Calculated properties

[DFT-LDA] GaAl2As3 (P3m1), -2% biaxial strain in the (10-10) plane: calculated smallest direct gap = 1.103 eV
[r2SCANh] ordered In0.25Ga0.5Al0.25As (Pmm2), (001) biaxial strain, ε∥ = +1.6%, ε⊥ = 0: calculated smallest direct gap = 1.151 eV
[GW (G₀W₀@r2SCAN)] Mg2SiO4 (P-3m1), biaxial ε∥ = +1.5%, (0001) plane: calculated smallest direct gap = 7.687 eV [expt.: unstrained Mg2SiO4 (forsterite, Pnma): band gap = 8.4 eV (single crystal)]
[hybrid DFT (HSE06)] ordered InAs0.8Sb0.2 (I-4m2): calculated smallest direct gap = 0.210 eV
[hybrid DFT (HSE06)] SnPtO4 (P2/m): calculated smallest direct gap = 1.534 eV
[r2SCAN0] stannite Cu2ZnSiTe4: calculated smallest direct gap = 1.919 eV [expt.: band gap = 1.47 eV (stannite, 300 K, direct)]
[SCAN0] NaLiMgSe2 (I-4m2): calculated smallest direct gap = 4.133 eV
[HISS] CuPN2 (I-42d): calculated smallest direct gap = 4.388 eV